Computed values

Task: estimate the r²SCAN result for Al₃As₂P (I4̄m2).
Answer: hole effective mass mh* harmonically averaged over directions 0.299 mₑ

Q: What does PET-OMAD-S+D3(BJ) (machine-learned potential) give for ordered LuInSe₂.₅S₀.₅ (Cm)?
A: The shear modulus (VRH average) is 15.17 GPa, the E_Hill is 40.71 GPa and the ν_VRH is 0.342.

Task: estimate the MACE-MPA-0 (machine-learned potential) result for AuCoP (F-43m).
Answer: c11 196.4 GPa, c12 105.9 GPa and c44 -4.51 GPa

Q: What does r2SCAN0 give for CdZn3S3Se (Pmm2)?
A: The theoretical lowest direct bandgap is 3.606 eV.

Task: estimate the PBEsol result for the Sc-Ag-Cu-Ga compound ScAgCuGa (F4̄3m).
Answer: lowest zone-centre optic mode frequency (negative when imaginary) 107.9 1/cm

Q: What does PBEsol+U give for Li₂S₂Se₂SiZn (C2)?
A: The V/N is 20.2 Å3/atom.

Task: estimate the AM05 result for francium rubidium silver telluride (FrRbAg₂Te₂) (P3̄m1) (at a pressure of 3 GPa).
Answer: lowest zone-centre optic mode frequency (negative when imaginary) 43.91 1/cm

Q: What does PET-MAD-S 1.6 (machine-learned potential) give for ordered Mg₀.₂Zn₀.₈Te (I4̄m2) (remark: without LO-TO splitting)?
A: The highest Γ-point phonon frequency is 301 1/cm.

Task: estimate the LDA result for Au₂BaS₂Se₂Sn (C2) (same cell size and shape as BaAg₂SnS₂Se₂).
Answer: theoretical energy band gap 0.00 eV

Q: What does r²SCAN give for KRbAsOF5 (Imm2) (remark: doubtful)?
A: The hole effective mass mh* harmonically averaged over directions is 3.628 mₑ.

Q: What does vdW-DF3-opt2 give for KTlHfF6 (P312)?
A: The lowest zone-centre optic mode frequency (negative when imaginary) is -41.94 1/cm.

Q: What does PBEsol give for Al₂GeN₄Zn (I4̄2m)?
A: The formation enthalpy is -0.91 eV/atom.

Q: What does HSE06 give for CdCl₆GeK₂ (R3)?
A: The lowest zone-centre optic mode frequency (negative when imaginary) is 26.25 1/cm.

Q: What does DD-r2SCANH give for Ga3GeCN3 (Pm) (on the lattice of Ga3SiCN3)?
A: The theoretical energy band gap is 3.99 eV.

Q: What does r²SCAN give for lead tin cadmium telluride (Pb₃Sn₂CdTe₆) (C2/m)?
A: The formation enthalpy is -0.40 eV/atom.

Task: estimate the PBEsol result for ordered CSi₁.₅Ge₂.₅ (R3m).
Answer: bulk modulus K 95 GPa

Task: estimate the HSE06+BSE result for KAsF6 (R-3).
Answer: electron–hole binding energy of the lowest direct excitonic state 3.618 eV, lowest bright exciton energy 5.738 eV and real part of the complex refractive index at 589 nm with excitonic effects 1.476

Task: estimate the PET-OMAD-S (machine-learned potential) result for As₄Ga₂In₅Sb₃ (R3m).
Answer: c44 20.83 GPa, ν_VRH 0.296, calculated Vickers hardness (empirical relation) 3.498 GPa, aggregate compressional wave velocity VP 3.785 km/s, aggregate shear-wave velocity VS 2.036 km/s and Debye temperature ΘD from the average sound velocity 219.6 K

Q: What does LDA give for vanadium antimonide (VSb₂) (I4/mcm) (same cell size and shape as FeSb₂)?
A: The density of electronic states g(E) within roughly 0.2 eV on either side of the Fermi level is 0.829 states/eV per atom.

Q: What does LDA give for TaNb3C4 (Pm-3m)?
A: The density of electronic states g(E) within roughly 0.2 eV on either side of the Fermi level is 0.363 states/eV per atom.

Q: What does MACE-MPA-0 (machine-learned potential) give for S₂Sc₃Se₂ (C2/m)?
A: The bulk modulus K is 57 GPa.

Q: What does PBEsol give for CaOF (C2/m)?
A: The Debye temperature ΘD from the average sound velocity is 520.8 K.

Q: What does r2SCAN+D3(BJ)-ATM give for potassium calcium bismuth iodide (KCaBiI₆) (P312) ((0001)-plane biaxial strain: +0.8%)?
A: The ε∞ (isotropic average) is 3.846, the n_avg (long-wavelength limit, mean over directions) is 1.961 and the birefringence Δn (ne − no) is -0.127.

Q: What does r²SCAN give for ordered Sn₀.₄Ge₀.₆S₀.₄Se₀.₆ (R3m) (at a pressure of 0.5 GPa)?
A: The V/N is 24.1 Å3/atom.